| Compound | System | Method | Remark | Initial-state effect on the fluorine 1s binding-energy shift with respect to F bound to S in gas-phase SF4, an average over 4 such atoms [eV] |
|---|---|---|---|---|
| Si0.5Ge0.5(100)-(2×1) slab whose dimer atoms each carry one H | F atom (in F3S; bonded to S; F-S 1.59 Å) of reacted SF4 (split into F3S (on Ge) and F (on Si)), coverage 0.82 × 10¹⁴ cm⁻² | r²SCAN ΔSCF on r²SCAN+rVV10 geometries | not checked against measurements; one random arrangement of the alloy; other products may be lower | -0.61 |